* Pd2InAl (P4/mmm, tetragonal): DFT (PBEsol) heat of formation -0.73 eV per atom
* In4GaAlP2As4 (P1): SCAN+rVV10 heat of formation -0.35 eV per atom
* RbAuH3 (I4/mmm, tetragonal): optPBE-vdW heat of formation -0.21 eV per atom
* Ti3Ru (Cmcm, orthorhombic): rVV10 heat of formation -0.36 eV per atom
* TaMo5Ir2 (P-4m2): DFT (PBEsol) heat of formation -0.17 eV per atom
* Sr2Mg2HfScPd4 (C222, orthorhombic): PET-OMat-S (machine-learned potential) heat of formation -0.56 eV per atom
* Ra2MgCaSe4 (P2/m, monoclinic): DFT (r2SCAN) heat of formation -1.95 eV per atom
* MgSc2HfO6 (R-3, rhombohedral): DFT (r2SCAN) heat of formation -3.62 eV per atom
* GeSn2S5Se (P3m1, trigonal): HSE06+D3(BJ) heat of formation -0.48 eV per atom
* InGa5N3As3 (P3m1, trigonal): DFT (r2SCAN) heat of formation -0.08 eV per atom
* KSbO2 (C2/c, monoclinic): hybrid DFT (HSE06) heat of formation -1.54 eV per atom
* Au2SbSn (Pm, monoclinic): hybrid DFT (HSE06) (remark: doubtful: it includes the strain energy of another functional's geometry) heat of formation -0.03 eV per atom
* BeZn4SeTe4 (R3m, rhombohedral): DFT (PBEsol) heat of formation -0.42 eV per atom
* ScAgTe2 (P-3m1): DFT (r2SCAN) (remark: doubtful: it includes the strain energy of another functional's geometry) heat of formation -0.94 eV per atom
* BaHgSe2 (Amm2): r²SCAN+D3(BJ)+SOC heat of formation -1.38 eV per atom
* In5AlN4As2 (P3m1, trigonal): WC (remark: doubtful: it includes the strain energy of another functional's geometry) heat of formation -0.06 eV per atom
* CaF2-type chromium(IV) oxide: hybrid DFT (HSE06) heat of formation -1.66 eV per atom; vs experimental value: CrO2 (P42/mnm): formation enthalpy = -598 kJ/mol (298 K)
* Ga4AlSb5 (I-4m2, tetragonal): AM05 heat of formation -0.12 eV per atom
* TaGa2Al (I-4m2, tetragonal): DFT (r2SCAN) heat of formation -0.29 eV per atom
* In2Al2NSb3 (P-4m2, tetragonal): DFT (PBEsol) heat of formation 0.11 eV per atom
* potassium trifluorostannate(II) (P21/m, monoclinic): r²SCAN+D3(BJ) (remark: doubtful: it includes the strain energy of another functional's geometry) heat of formation -2.73 eV per atom
* In6SbPTe4 (C2/m, monoclinic): DFT (r2SCAN) heat of formation -0.30 eV per atom
* Cd2Zn3S3Se2 (R3m, rhombohedral): vdW-DF3-opt2 (remark: doubtful: it includes the strain energy of another functional's geometry) heat of formation -0.70 eV per atom
* NiCoS2 (R-3m): DFT (PBEsol) heat of formation -0.27 eV per atom
* Pt4Cd (R-3m): PET-OMAD-S (machine-learned potential) heat of formation -0.05 eV per atom
* TiTa2NbC4 (P4/mmm): DFT (PBEsol) heat of formation -0.77 eV per atom
* KBaHgAs (F-43m, cubic): PET-OMAD-S (machine-learned potential) heat of formation -0.60 eV per atom
* YHTe2 (P21/m): DFT (LDA) (remark: doubtful: it includes the strain energy of another functional's geometry) heat of formation -0.78 eV per atom
* CaBiO2Cl (Cmcm): DFT (r2SCAN) heat of formation -2.21 eV per atom
* manganese disilicide (Fm-3m, cubic): DFT (PBEsol) heat of formation -0.15 eV per atom
* NaHSe (I4mm): DFT (LDA) heat of formation -0.54 eV per atom; vs experimental value: NaHSe (phase not stated): formation enthalpy = -27.8 kcal/mol (298 K)
* Rb2AuCl (R3m, rhombohedral): hybrid DFT (HSE06) heat of formation -1.09 eV per atom